First-principles data

the reaction Ru(CH2CHCHCH2)(CO)3* → Ru(CO)3* + CH2CHCHCH2* on Ru(0001) by rev-vdW-DF2 (remark: this method missed its lab check) → energy barrier for the surface reaction from the adsorbed initial state 0.32 eV, transition-state energy referenced to the vapor-phase reactant -3.91 eV